[r2SCAN+U and HSE06] Ti2VO10P2 (space group No. 14): static relative permittivity = 12.0
[r2SCAN] K3VO8 (space group No. 121): static relative permittivity = 9.4
[r2SCAN] Ge3PO4F3 (space group No. 1): static relative permittivity = 8.7
[r2SCAN+U and HSE06] FeCrF6 (space group R-3): static relative permittivity = 6.7
[r2SCAN] Cu3CsO2 (space group No. 164): static relative permittivity = 8.0
[r2SCAN+U and HSE06] ReCr2O6 (space group No. 136): static relative permittivity = 15.7
[r2SCAN+U and HSE06] FeP4O11 (space group No. 2): static relative permittivity = 5.3
[r2SCAN and r2SCAN+rVV10] BaAg2SnSe3S (space group P1): static relative permittivity = 12.5
[r2SCAN] AgInSe2O8 (space group No. 12): static relative permittivity = 8.4
[r2SCAN+U and HSE06] ZnFeO5P (space group No. 9): static relative permittivity = 16.1
[r2SCAN+U and HSE06] Na2CrH2F8 (space group C2/m): static relative permittivity = 5.8
[r2SCAN+U and HSE06] Na3MnCO7P (space group No. 11): static relative permittivity = 7.0
[r2SCAN+U and HSE06] BiNiTaO6 (space group P42nm): static relative permittivity = 22.2
[r2SCAN and HSE06] BaCu2(TeO3)2Cl2 (space group P21): static relative permittivity = 9.9
[r2SCAN and r2SCAN+rVV10] Ba2PCl (space group R-3m): static relative permittivity = 13.9
[r2SCAN+U and HSE06] CrVO4-type TiPO4: static relative permittivity = 8.9
[r2SCAN and r2SCAN+rVV10] Ba2GeTe2S2 (space group No. 11): static relative permittivity = 11.3
[r2SCAN] Zr2Nd2O7 (space group No. 227): static relative permittivity = 33.4 [measured: static permittivity = 23.4 (ceramic)]
[r2SCAN] high-pressure orthorhombic FeP4: static relative permittivity = 22.7
[r2SCAN] Y2Cr3O12 (space group Fddd): static relative permittivity = 9.7
[r2SCAN and r2SCAN+rVV10] beta-InSe (space group No. 194): static relative permittivity = 9.5 [measured: InSe (phase not stated): static permittivity = 10.6]
[r2SCAN and r2SCAN+rVV10] C5H4MgN2O5 (space group No. 4): static relative permittivity = 4.3
[r2SCAN] La3SbO7 (space group Cmcm): static relative permittivity = 30.2
[r2SCAN] cubic NaClO3: static relative permittivity = 5.1 [measured: static permittivity = 5.8 (NaClO3 structure, single crystal, 298 K)]
[r2SCAN and r2SCAN+rVV10] GaGeSe (space group No. 166): static relative permittivity = 10.8
[r2SCAN+U and PBEsol+U] GaNiF6 (space group No. 148): static relative permittivity = 7.8
[r2SCAN] ordered In0.5Ga0.5N (space group No. 122): static relative permittivity = 12.1
[r2SCAN] ScInAs2O8 (space group No. 119): static relative permittivity = 11.4
[r2SCAN] TlBSe3 (space group No. 9): static relative permittivity = 21.0
[r2SCAN and r2SCAN+rVV10] Sr3Sn2As4 (space group P21/c): static relative permittivity = 16.3
[r2SCAN and HSE06] Y2CuS2O14Te2 (space group No. 2): static relative permittivity = 9.3
[r2SCAN] HfPN3 (space group No. 15): static relative permittivity = 19.2